DFT results

According to r2SCAN+rVV10, RbMo3O9 [P6/mmm] has a degree of current spin polarization (negative when minority-spin dominated) of 0.0 %, a √⟨v_F²⟩ of 7.76 10⁵ m/s, a smallest principal plasma frequency of 2.82 eV, a resistivity–mean free path product of 31.2 10⁻¹⁶ Ω m², a (ρλ)_min (best transport axis) of 18.3 10⁻¹⁶ Ω m² and a ρλ along the worst axis of 48.3 10⁻¹⁶ Ω m².
According to r2SCAN+rVV10, HfTaTl5Te [P4/nmm] has a degree of current spin polarization (negative when minority-spin dominated) of 0.0 %, a √⟨v_F²⟩ of 6.09 10⁵ m/s, a smallest principal plasma frequency of 2.13 eV, a resistivity–mean free path product of 16.9 10⁻¹⁶ Ω m², a (ρλ)_min (best transport axis) of 12.5 10⁻¹⁶ Ω m² and a ρλ along the worst axis of 54.7 10⁻¹⁶ Ω m².
According to r2SCAN+rVV10, TiMo2NiB3 [Cmcm] has a degree of current spin polarization (negative when minority-spin dominated) of 0.0 %, a √⟨v_F²⟩ of 3.32 10⁵ m/s, a smallest principal plasma frequency of 3.39 eV, a resistivity–mean free path product of 13.9 10⁻¹⁶ Ω m², a (ρλ)_min (best transport axis) of 13.2 10⁻¹⁶ Ω m² and a ρλ along the worst axis of 15.2 10⁻¹⁶ Ω m².
At the r2SCAN level, Hf2CAs [P63/mmc] shows a degree of current spin polarization (negative when minority-spin dominated) of 0.0 %.
According to r2SCAN, Sc5MgCoRu [Cm] has a degree of current spin polarization (negative when minority-spin dominated) of -7 %, a smallest principal plasma frequency of 1.35 eV, a maximum directional plasma frequency ω_p,max of 1.65 eV, a resistivity–mean free path product of 36.8 10⁻¹⁶ Ω m², a (ρλ)_min (best transport axis) of 30.4 10⁻¹⁶ Ω m² and a ρλ along the worst axis of 43.3 10⁻¹⁶ Ω m².
At the r2SCAN+rVV10 level, LuPb2 [I4/mmm] shows a degree of current spin polarization (negative when minority-spin dominated) of 0.0 %, a √⟨v_F²⟩ of 7.63 10⁵ m/s, a smallest principal plasma frequency of 6.25 eV, a resistivity–mean free path product of 8.3 10⁻¹⁶ Ω m², a (ρλ)_min (best transport axis) of 7.7 10⁻¹⁶ Ω m² and a ρλ along the worst axis of 9.7 10⁻¹⁶ Ω m².
According to r2SCAN, NbPdGe [Pnma] has a degree of current spin polarization (negative when minority-spin dominated) of 0.0 %, a smallest principal plasma frequency of 2.51 eV, a maximum directional plasma frequency ω_p,max of 2.82 eV, a resistivity–mean free path product of 19.8 10⁻¹⁶ Ω m², a (ρλ)_min (best transport axis) of 18.3 10⁻¹⁶ Ω m² and a ρλ along the worst axis of 23.6 10⁻¹⁶ Ω m².
According to r2SCAN, La8Pt3Au3 [R32] has a degree of current spin polarization (negative when minority-spin dominated) of 0.0 %, a smallest principal plasma frequency of 1.77 eV, a maximum directional plasma frequency ω_p,max of 2.11 eV, a resistivity–mean free path product of 28.9 10⁻¹⁶ Ω m², a (ρλ)_min (best transport axis) of 24.3 10⁻¹⁶ Ω m² and a ρλ along the worst axis of 31.9 10⁻¹⁶ Ω m².
According to r2SCAN+rVV10, CsPd5BiS2 [I4mm] has a degree of current spin polarization (negative when minority-spin dominated) of 0.0 %, a √⟨v_F²⟩ of 2.92 10⁵ m/s, a smallest principal plasma frequency of 0.67 eV, a resistivity–mean free path product of 19.4 10⁻¹⁶ Ω m², a (ρλ)_min (best transport axis) of 13.3 10⁻¹⁶ Ω m² and a ρλ along the worst axis of 278.1 10⁻¹⁶ Ω m².
According to r2SCAN, LiNi2P2 [I4/mmm] has a degree of current spin polarization (negative when minority-spin dominated) of 0.0 %.
At the r2SCAN+rVV10 level, Ca2Cu2Cl [P63/mmc] shows a degree of current spin polarization (negative when minority-spin dominated) of 0.0 %, a √⟨v_F²⟩ of 6.38 10⁵ m/s, a smallest principal plasma frequency of 0.74 eV, a resistivity–mean free path product of 18.6 10⁻¹⁶ Ω m², a (ρλ)_min (best transport axis) of 12.6 10⁻¹⁶ Ω m² and a ρλ along the worst axis of 434.3 10⁻¹⁶ Ω m².
At the r2SCAN+rVV10 level, Y7Mg3Ru4Cl2 [P4mm] shows a degree of current spin polarization (negative when minority-spin dominated) of 0.0 %, a √⟨v_F²⟩ of 3.25 10⁵ m/s, a smallest principal plasma frequency of 0.40 eV, a resistivity–mean free path product of 26.9 10⁻¹⁶ Ω m², a (ρλ)_min (best transport axis) of 18.2 10⁻¹⁶ Ω m² and a ρλ along the worst axis of 610.3 10⁻¹⁶ Ω m².